DFT results

AM05 predicts that AlGaInN$_3$ in Cmc2$_1$ (remark: doubtful) has a hole mass (harmonic mean over directions) of 0.538 m_e.

r2SCAN predicts that BiIn$_2$SbS$_6$ in Pmn2$_1$ (remark: doubtful) has a hole mass (harmonic mean over directions) of 1.332 m_e.

r2SCAN+D4 predicts that CuKCs$_4$O$_2$Te in P4/mmm (remark: doubtful) has a hole mass (harmonic mean over directions) of 2.334 m_e.

r2SCAN predicts that Y$_2$SiC$_2$N$_6$ in C2/m (remark: doubtful) has a hole mass (harmonic mean over directions) of 1.363 m_e.

LDA predicts that RbCdYBr6 in P312 has a hole mass (harmonic mean over directions) of 2.617 m_e.

rMS-RPBEl gives Pb$_3$CaF$_8$ in Pm$\bar{3}$m a hole mass (harmonic mean over directions) of 2.572 m_e and an energy of mixing from CaF2 and PbF2 in the Fm-3m structure of 9.742 meV/atom.

PBEsol predicts that Sr4BiTe2Br in I4/mmm has a hole mass (harmonic mean over directions) of 0.358 m_e, a shear modulus (Hill average) of 19.19 GPa, a Young's modulus (Hill average) of 47.82 GPa, an elastic constant C11 of 81.03 GPa and an elastic constant C12 of 9.38 GPa.

HSE06 gives Re$_2$SrBa$_2$O$_8$ in R$\bar{3}$m (remark: not the ground state) a hole mass (harmonic mean over directions) of 1.992 m_e and a largest spin moment on one atom of 0.908 μB.

r2SCAN predicts that Al$_2$GaIn$_3$Sb$_6$ in P$\bar{4}$m2 has a hole mass (harmonic mean over directions) of 0.094 m_e.

r2SCAN predicts that Y2InAlN4 in P3m1 has a hole mass (harmonic mean over directions) of 0.480 m_e.

rVV10 predicts that H2Sn2SOI2 in Cm (remark: doubtful) has a hole mass (harmonic mean over directions) of 0.861 m_e.

LDA predicts that Sr$_3$Ba$_3$P$_3$ICl$_2$ in Cm (remark: doubtful) has a hole mass (harmonic mean over directions) of 2.071 m_e.

r2SCAN predicts that Li$_2$Cs$_2$SSe in P4mm has a hole mass (harmonic mean over directions) of 1.178 m_e.

LDA gives MgBaPH in P3m1 a hole mass (harmonic mean over directions) of 0.556 m_e.

LDA gives Ba$_4$PI$_2$Br$_3$ in Cm (remark: doubtful) a hole mass (harmonic mean over directions) of 2.744 m_e.

BEEF-vdW gives BeCs$_4$Sb$_2$ in R$\bar{3}$m a hole mass (harmonic mean over directions) of 1.427 m_e.